First-principles data

r2SCAN+rVV10 run on orthorhombic Pca2_1 ZrO2 with Al and Ti on 12.5% and 6.25% of the cation sites and compensating V_O on 3.12% of the O sites, stress-free, one quasi-random Zr26Al4Ti2O62 cell, uniform polarization reversal with the polar and spacer layers swapping roles (remark: not checked against measurements) finished: switching barrier E_b = 20.9 meV per formula unit, energy of the polarization-reversed state with respect to the starting state, for a fixed dopant arrangement = 1.2 meV per formula unit, ferroelectric polarization P_s along c, half of the total reversal 2P_s = 39.5 μC/cm²
r2SCAN ΔSCF on r2SCAN+rVV10 geometries run on clean Co(0001), C atom (in C5H5Mg; bonded to H, 2 C and Mg; one of 5 alike) of reacted MgCp2 (split into C5H5Mg (on Co) and C5H5 (on Co)), coverage 1.19 per nm² (remark: its lab check passed, but had no case like this; other products may be lower; the hole is probably overscreened in this small cell; a charge-transfer final state, so the main line may lie higher) finished: C 1s binding energy (referenced to the Fermi level, calibrated to one measured line) = 284.57 eV
r2SCAN+rVV10 run on HfO2:Al (Pca2₁, Al on 6.25% of cation sites, 1.56% of O sites vacant for charge balance), dopants filling adjacent (010) cation planes in turn, stress-free, Hf30Al2O63 cell, lowest unconstrained path found for polarization reversal in 32 formula units finished: V/N_cation at the transition state = 33.04 Å³, calculated E_gap (at the transition state) = 4.7 eV
DD-PBE0 run on F on O's site in amorphous In-Ga-Zn oxide (In:Ga:Zn = 1:3:2), at an O site originally bonded to Ga at 1.86 Å, Ga at 1.89 Å, In at 2.19 Å, Fermi level at the conduction band minimum, against ½F2 and ½O2 (remark: a learned potential made the glass; not checked against measurements; one site in one model; includes a lasting rearrangement of the glass) finished: energy of formation for charge state -1 = -0.22 eV